* fluorine in-diffusion at W(100), 1.2 F atoms/nm², from its most stable site up to 2.15 Å deep to that 2.15 to 4.3 Å deep: r2SCAN+rVV10 on rescaled rev-vdW-DF2 geometries (remark: not checked against measurements) overall barrier (without zero-point energy) 0.76 eV
* bare, unpassivated NiSi(010) (space group No. 62, Pnma setting, b shortest), surface Ni atom (bonded to 4 Si, and to I and Ti of the adsorbate; 0.2 Å above the adsorbate-free surface's top heavy atom) beside intact adsorbed TiI4, coverage 0.89 per nm²: r2SCAN+rVV10 (remark: the thin slab distorts; the surface is metastable, as it has a lower form; partly dissociated, with a bond stretched by over 18%; at best metastable, as a reacted form is lower) shortest bond length Ni-Si 2.26 Å, longest bond length Ni-Si 2.38 Å, bond length Ni-I (to the adsorbate) 2.60 Å, bond length Ni-Ti (to the adsorbate) 2.68 Å
* bare wurtzite ZnO(10-10), ordered monolayer of the thiol C12H10S (R-SH → RS* + H*, R = biphenyl-4-yl, H* on a surface anion): optB88-vdW on rev-vdW-DF2 geometries (remark: this kind of calculation missed its lab check) packing density with the lowest energy per molecule (out of 2.39, 2.98 and 3.98) 2.98 molecules/nm²
* amorphous ternary oxide containing indium and zinc in a mole ratio of 1 to 3, O atom (bonded to 2 In and 2 Zn; to 1 In and 2 Zn without the defect; 3.99 Å from the defect) at an O vacancy (charge +2; the missing O was bonded to 1 In and 3 Zn; nearest metals Zn at 2.1 Å, Zn at 2.1 Å, In at 2.5 Å, Zn at 2.8 Å and In at 3.3 Å): LAK on r2SCAN geometries (remark: such values missed their lab check; a learned potential made the glass; the sign means little, as η is near 1) quadrupole coupling C_Q of ¹⁷O 2.03 MHz
* In-Ga-Zn oxide (amorphous, 1:4:1 metal atomic ratio), O atom (bonded to 1 In, 1 Ga and 1 Zn at 1.86 to 2.05 Å), defect-free, quenched sample 7: r2SCAN with semicore states (remark: such values missed their lab check; a learned potential made the glass) quadrupole coupling C_Q of ¹⁷O 5.12 MHz
* CH3OH adsorbed on Mo(321) precovered with 1.2 C6H6 per nm², 1.67 nm² cell: rev-vdW-DF2 shortest bond from adsorbate O to surface Mo 2.27 Å, C-H bond length within the adsorbate 1.10 Å, C-O bond length within the adsorbate 1.45 Å, O-H bond length within the adsorbate 1.00 Å
* interstitial O near the interface of amorphous HfO2 on amorphous InGaZn4O7, 0.5 Å into the amorphous InGaZn4O7 from interface 1, bonded to 2 O at charge +2, bonded to 2 Hf + 1 Zn at charge -2: r²SCAN (remark: one site in one model; the defect moves or rebonds away from this site; its depth differs with its charge; the same calculation in HSE06 missed its lab check) effective correlation energy U (charge +1) -0.83 eV, effective correlation energy U (charge 0) 1.30 eV
* wurtzite GaN [P63mc], P on N's site next to interstitial N, charge -1, C1 symmetry, local vibrational mode: the highest of 3 found about its light atoms, shared by the defect's P and N: HSE06 at r2SCAN's lattice harmonic wavenumber 961 cm-1
* amorphous In-Ga oxide (In:Ga = 3:1), metal with a share of the trapped electrons at an O vacancy holding one H (charge -1; with two electrons trapped on metals): HSE06 ΔSCF on r2SCAN geometries (remark: not checked against measurements; a learned potential made the glass; without the cell's charged background, about 0.2 eV higher per unit of positive charge; most sites may ionize in a larger cell; some sites aren't minima in HSE06; some sites include a lasting rearrangement of the glass; most sites are probably less stable than at charge +1) core-level In 3d binding-energy shift (relative to its element's mean in the defect-free film, mean over the 3 sites where it's bonded to 3 O) -0.41 eV, core-level In 3d binding-energy shift (relative to its element's mean in the defect-free film, mean over the 14 sites where it's bonded to 4 O) -0.60 eV, core-level In 3d binding-energy shift (relative to its element's mean in the defect-free film, mean over the 6 sites where it's bonded to 5 O) -0.49 eV
* HfO2/SiO2 on Si(001), O vacancy (charge +2; 2.6 Å into the amorphous SiO2 from the SiO2/HfO2 interface nearest the channel's lower face; nearest its centre are Hf at 2.3 Å, O at 2.6 Å and O at 2.6 Å) in a stack: PBEsol on HSE06 geometries (remark: atoms' shifts narrowly missed their lab check; one small model of the interface; includes a wider rearrangement of the stack; atoms move off their sites) initial-state Si 2p binding-energy shift caused by the defect (one atom 3.1 Å from the defect's centre) 1.65 eV, initial-state O 1s binding-energy shift caused by the defect (one atom 3.2 Å from the defect's centre, the lower in value of 2 sorts there) 0.32 eV, initial-state O 1s binding-energy shift caused by the defect (one atom 3.2 Å from the defect's centre, the higher in value of 2 sorts there) 1.19 eV, initial-state Hf 4f binding-energy shift caused by the defect (one atom 3.3 Å from the defect's centre) 0.48 eV, initial-state O 1s binding-energy shift caused by the defect (one atom 3.4 Å from the defect's centre) 1.20 eV, initial-state Si 2p binding-energy shift caused by the defect (one atom 3.7 Å from the defect's centre) 0.58 eV
* Ru(0001), with a quarter layer of O in hcp hollows (2×2), C atom (in a molecule with no bond to the surface; bonded to 3 H and Si; C-Si 1.87 Å) of intact adsorbed SiMe3(OEt), coverage 0.99 per nm²: r2SCAN on r2SCAN+rVV10 geometries Bader charge of C (ground state) -0.77 e, Bader charge of C (with the core hole, counting its charge) -1.46 e, adsorbate's gain of Bader electrons with the core hole (which overstates the charge transfer) 0.34
* cubic Pt [No. 225], step edge parallel to [010] between (100) terraces, unreconstructed, one layer high: r2SCAN+rVV10 on rescaled PBEsol geometries (remark: this method missed its lab check; not converged with the slab's thickness or the k-mesh; sensitive to numerical error, as the lowest step costs so little) ratio of step energies (this one's per length to that of the step along [011]) 4.31
* monoclinic ZrO$_{2}$, Ca-for-Zr substitution complexed with a Ta-for-Zr substitution ($\mathrm{Ca_{Zr}}$–$\mathrm{Ta_{Zr}}$), charge -2, spin 1/2, about C1 symmetry, nucleus: Zr with 7 O at 2.06 to 2.27 Å, 3.43 Å from the atom with the most spin: HSE (remark: hardly checked against measurements for such a metal; the isotropic part is numerically unsure by about 3 MHz; the isotropic part lacks core polarization) principal ⁹¹Zr hyperfine value (smallest in size) -9.64 MHz, principal ⁹¹Zr hyperfine value (middle in size) -10.8 MHz, principal ⁹¹Zr hyperfine value (largest in size) -11.5 MHz
* gas-phase dissociative electron attachment e⁻ + YCl2(NEtMe) → YCl(NEtMe) + Cl⁻: CCSD(T)//ωB97X-D3(BJ) (remark: not checked against measurements) thermochemical threshold energy at 0 K 1.83 eV
* SiH$_{3}$SiH* → SiH$_{3}$* + SiH* on the Si-terminated ZrSi$_{2}$(021) surface (c < a < b): harmonic transition-state theory on optB88-vdW//rev-vdW-DF2 (remark: the same calculation in rev-vdW-DF2 missed its lab check on barriers; a bond is so stretched that an adsorbate may be little more than its pieces; the barrier may be far too high, as the path may not begin at the reactant's lowest pose; the path may not begin at the reactant's pose) log10 of the forward rate constant in s⁻¹ (200 °C) 7.1, log10 of the forward rate constant in s⁻¹ (300 °C) 8.1, log10 of the forward rate constant in s⁻¹ (400 °C) 8.9
* shorted capacitor of polar (Pca21) Hf0.5Zr0.5O2 (001) on Ti-ended TiN(111) and under Au(111), 8 cation planes thick, ordered alloy, rock-salt TiN and fcc Au strained to fit the film, abrupt single-domain model, polarization counted from cubic fluorite, polarized toward the top interface, planes counted from the interface that the polarization points away from: r2SCAN+rVV10 (remark: not checked against measurements; an electrode reconstructed) out-of-plane polar cation-anion offset in cation plane 2 0.36 Å, out-of-plane polar cation-anion offset in cation plane 3 0.38 Å, out-of-plane polar cation-anion offset in cation plane 4 0.38 Å, out-of-plane polar cation-anion offset in cation plane 5 0.39 Å, out-of-plane polar cation-anion offset in cation plane 6 0.40 Å, out-of-plane polar cation-anion offset in cation plane 7 0.42 Å